At the MS1 level, Ca2SeS in R-3m shows a calculated bandgap energy of 2.81 eV.

According to DFT-HSE06, Cs3Mo2NaO8 in P-3m1, No. 164 has a calculated bandgap energy of 6.25 eV.

At the DFT-HSE06 level, Ir3O8W in R-3, No. 148 shows a calculated bandgap energy of 0.00 eV.

In experiments on AlN (P63mc), the band gap is 6.2 eV (2H, direct). At the DFT-HSE06 level, wurtzite AlN in P63mc shows a calculated bandgap energy of 5.61 eV.

At the DFT-PBEsol level, Ag5Eu in F-43m, No. 216 shows a calculated bandgap energy of 0.00 eV.

At the DFT-HSE06 level, Al2GaN4Sc in P3m1, No. 156 shows a calculated bandgap energy of 4.08 eV.

At the r²SCAN+rVV10 level, O4PbPt in Cmmm, No. 65 shows a calculated bandgap energy of 0.00 eV.

Experiment gives GaN (hexagonal) a band gap of 3.4 eV (298 K, direct, approximate). According to DSH, rock-salt GaN in Fm-3m has a calculated bandgap energy of 2.43 eV.

According to DFT-HSE06, PtTe5 in P2/m has a calculated bandgap energy of 0.00 eV.

At the AM05 level, Ba2CuSi in R3m, No. 160 (lattice fixed to that of Ba2PtSi) shows a calculated bandgap energy of 0.00 eV.

According to BEEF-vdW, CrRuTaV in P4mm, No. 99 has a calculated bandgap energy of 0.00 eV.

According to DFT-HSE06, Hg4SSeTe2 in I-42m, No. 121 (-1.2% uniaxial strain parallel to [110]) has a calculated bandgap energy of 0.00 eV.

At the DFT-PBEsol level, TiCo2In in Fm-3m shows a calculated bandgap energy of 0.00 eV.

At the DD-r²SCANH level, CdMg7O8 in Cmmm, No. 65 (lattice fixed to that of Mg7ZnO8) shows a calculated bandgap energy of 6.21 eV.

At the DFT-r2SCAN level, As2In4PSb in P-4m2, No. 115 (remark: doubtful: the gap is so narrow that the bands may be crossed or inverted) shows a calculated bandgap energy of 0.07 eV.

Measurements on unstrained MgSe (zinc blende, F-43m) find a band gap of 4.05 eV (300 K). According to rMGGAC, wurtzite MgSe in P63mc, No. 186 (+2% (0001) biaxial strain, out-of-plane dimension fixed) has a calculated bandgap energy of 3.93 eV.

According to DFT-HSE06, Hg2Mg2S5Zn in R3m, No. 160 (lattice fixed to that of Cd2Hg2ZnS5) has a calculated bandgap energy of 1.40 eV.

As measured, unstrained HgSe (F-43m) has a band gap of 0.0 eV (zero-gap material). At the DFT-HSE06 level, zincblende HgSe in F-43m, No. 216 ((111) in-plane biaxial strain of -2%) shows a calculated bandgap energy of 0.00 eV.

As measured, unstrained MnP4 (monoclinic 8-layer (8L), C2/c) has a band gap of 0.28 eV (single crystal, thermal gap, twice the resistivity activation energy, resistivity vs temperature). At the DD-RSH-CAM level, 2-MnP4 in P-1, No. 2 (+2% (010) biaxial strain, out-of-plane dimension fixed) shows a calculated bandgap energy of 1.65 eV.

At the DFT-HSE06 level, ZrVAl2 in P4/mmm shows a calculated bandgap energy of 0.00 eV.

According to DFT-HSE06, Cu3S2Sn2 in R-3m, No. 166 (lattice fixed to that of Pd3Sn2S2) has a calculated bandgap energy of 0.00 eV.

At the DFT-HSE06 level, AgCuHgSiTe4 in I-4, No. 82 shows a calculated bandgap energy of 0.71 eV.

At the DFT-r2SCAN level, Zr6GaSb in Pm-3 (on the lattice of Ta6GaSb) shows a calculated bandgap energy of 0.00 eV.

At the HISS+SOC level, wurtzite-kesterite Ag2S4SnZn ((001) in-plane biaxial strain of -0.75%) shows a calculated bandgap energy of 2.45 eV.

At the optB86b-vdW level, MoPd2Zn in I4/mmm, No. 139 shows a calculated bandgap energy of 0.00 eV.

Experimentally, CdTe (zincblende, F-43m) has a band gap of 1.49 eV (298 K, direct). According to DFT-HSE06, CdTe in P42/mnm has a calculated bandgap energy of 1.64 eV.

According to DFT-r2SCAN, Cd2SSe3Sn2 in R3m, No. 160 (remark: doubtful: the gap is so narrow that the bands may be crossed or inverted) has a calculated bandgap energy of 0.08 eV.

According to HISS, FeCo3Cu2 in P2/m has a calculated bandgap energy of 0.00 eV.

According to DFT-r2SCAN, AgAlSe3SiTe in P1, No. 1 has a calculated bandgap energy of 2.18 eV.

At the HISS level, Ba2Cu6Ga3Sr in C2/m, No. 12 shows a calculated bandgap energy of 0.00 eV.

At the DFT-r2SCAN level, Mg3CdGe8 in R-3m shows a calculated bandgap energy of 0.00 eV.

At the DFT-HSE06 level, Hf2NZn in R-3m, No. 166 ((0001) in-plane biaxial strain of +2.4%) shows a calculated bandgap energy of 0.00 eV.